crystal  case  theory  remark  result
inward diffusion of F at the Mo(100) surface  1.3 F atoms/nm², from its most stable site up to 2.15 Å deep to that 2.15 to 4.3 Å deep  rev-vdW-DF2  not checked against measurements  E_a (overall, without ZPE) 0.78 eV; zero-point energy correction to the barrier 0.02 eV; pre-exponential factor k_0 of the rate coefficient at 300 °C 1.4e+12 s⁻¹
fluorinated anatase TiO2(101) at 10.3 F/nm²  ligand transfer F* + AlCl(CH3)2 → CH3* + AlFCl(CH3), which hands CH3 to a top Ti atom (originally bonded to 4 O and 2 F), surface area of 1.16 nm² per cell  RPBE//r2SCAN+rVV10  r2SCAN+rVV10 missed its lab check on barriers; a higher saddle may lie on the way; a more strongly bound state lies off this path; the path was followed in a higher electronic state  effective barrier including desorption, defined as the largest rise from any state to a later state 1.04 eV
ScF3(100) at its sixfold site  ligand transfer F* + AlCl(CH3)2 → CH3* + AlFCl(CH3), which hands CH3 to a top Sc atom (originally bonded to 6 F), 1.62 nm² cell  RPBE//r2SCAN+rVV10  r2SCAN+rVV10 missed its lab check on barriers; a higher saddle may lie on the way; a more strongly bound state lies off this path  effective barrier including desorption, defined as the largest rise from any state to a later state 1.60 eV
monoclinic HfO2(001) after amination, with 3.8 bridging NH2 and 3.8 bridging OH per nm²  etch step *Hf + *OH + HF(g) → *Hf-F + H2O(g) (HF turning OH into H2O), surface area of 1.06 nm² per cell  RPBE//r2SCAN+rVV10  not checked against measurements; a higher saddle may lie on the way; other bonds change too; the path doesn't form the gaseous product; the surface is metastable, as it has a lower form  effective barrier including desorption, defined as the largest rise from any state to a later state 0.24 eV
α-cristobalite SiO2(101) with 4.9 single Si-OH groups per nm²  reaction O-Ni(C5H5)* + HCOOH → O-Ni(O2CH)* + CpH (co-reactant's ligand exchange; following O-H* + NiCp2 → O-Ni(C5H5)* + CpH; the grafted Ni is bonded to one O of the surface), A = 1.63 nm² per surface cell  ωB97M-V//r2SCAN+rVV10  r2SCAN+rVV10 missed its lab check on barriers; a barrierless path may exist; a higher saddle may lie on the way; a spin crossing wasn't calculated; the path ends above the lowest product, and the step's own rise may be far lower  energetic span of the reaction path, desorption included (largest rise from any state to a later one) 1.56 eV
hydrogen-terminated silicon (111) with one Si-H bond per top-layer atom  etch step (*Si)Ge(OH)3 + H(g) → *Si• + GeH(OH)3(g) (H• breaking the last Ge-Si back bond, from the Ge side), simulation cell of 1.15 nm²  rev-vdW-DF2//r2SCAN+rVV10  r2SCAN+rVV10 missed its lab check on barriers; for an etchant aimed at that atom, though a free one may go elsewhere; no saddle was found; semilocal DFT tends to lower or remove radicals' barriers  overall reaction barrier, taken as the greatest climb from any state to a later one on the energy profile including desorption 0.31 eV
hydroxylated alpha-Al2O3 (0001) surface with 15.3 bridging OH groups per square nanometre  reaction Ru(chd)(CO)3 → Ru(chd)(CO)2* + CO (neutral ligand's displacement; chd = 1,3-cyclohexadiene), A = 1.37 nm² per surface cell  RPBE//r2SCAN+rVV10  not checked against measurements; a higher saddle may lie on the way; a lower path may exist; the path ends above the lowest product, and the step's own rise may be far lower; the saddle may be that of another motion  energetic span of the reaction path, desorption included (largest rise from any state to a later one) 2.67 eV
H ingress at the Al-terminated (100) face of NiAl  most weakly bound atom of a 10.6 atoms/nm² H adlayer (7 per cell), the rest remaining adsorbed, from its most stable subsurface site within 2.15 Å of the surface to its most stable site at a depth of 2.15–4.3 Å  BEEF-vdW on rescaled rev-vdW-DF2 geometries  not checked against measurements  E_a (overall, without ZPE) 0.82 eV
α-PdCl2(110)  ligand transfer Cl* + Hacac → acac* + HCl, which hands acac to a top Pd atom (originally bonded to 4 Cl), surface area of 1.55 nm² per cell  RPBE//r2SCAN+rVV10  r2SCAN+rVV10 missed its lab check on barriers; a lower path may exist; the product has a lower form; the saddle may be that of another motion  effective barrier including desorption, defined as the largest rise from any state to a later state 2.08 eV
fluorinated m-ZrO2(-111), F areal density 18.0 × 10¹⁴ cm⁻²  ligand transfer F* + HCOOH → HCOO* + HF, which hands HCOO to a top Zr atom (originally bonded to 5 F and 3 O), surface area of 1.33 nm² per cell  HSE06-D3(BJ)//r2SCAN+rVV10  r2SCAN+rVV10 missed its lab check on barriers; the product has a lower form; the starting site has a lower form; the surface is metastable, as it has a lower form  effective barrier including desorption, defined as the largest rise from any state to a later state 1.43 eV
outward diffusion of S at the Si-terminated Mo3Si(110) surface  1.5 S atoms/nm², from its most stable site 2.15 to 4.3 Å deep to that up to 2.15 Å deep  RPBE on rescaled rev-vdW-DF2 geometries  not checked against measurements; metastable, as a structure with a displaced host atom lies over 1 eV lower  E_a (overall, without ZPE) 0.93 eV
5-fold site on the GaF3(01-12) surface  ligand transfer F* + GeCl4 → Cl* + GeFCl3, which hands Cl to a top Ga atom (originally bonded to 5 F), surface area of 2.01 nm² per cell  rev-vdW-DF2//r2SCAN+rVV10  r2SCAN+rVV10 missed its lab check on barriers; a more strongly bound state lies off this path; the ligand ends on another atom  effective barrier including desorption, defined as the largest rise from any state to a later state 0.47 eV
inward diffusion of O at the Ru(10-10) surface  the most weakly bound atom of an adsorbed layer of 14.4 O atoms/nm² (10 per cell), with the others left on the surface, from its most stable site on the surface to that up to 2.15 Å deep  BEEF-vdW on rescaled rev-vdW-DF2 geometries  not checked against measurements; metastable, as a structure with a displaced host atom lies lower  E_a (overall, without ZPE) 0.65 eV
(0001) surface of LaF3  ligand transfer F* + Al(CH3)3 → CH3* + AlF(CH3)2, which hands CH3 to a top La atom (originally bonded to 9 F; already with 2 CH3 in place of as many F), surface area of 1.33 nm² per cell  r2SCAN+rVV10  this method missed its lab check on barriers; a higher saddle may lie on the way; the barrier may be largely the molecule's release from another site; the ligand ends on another atom  effective barrier including desorption, defined as the largest rise from any state to a later state 2.45 eV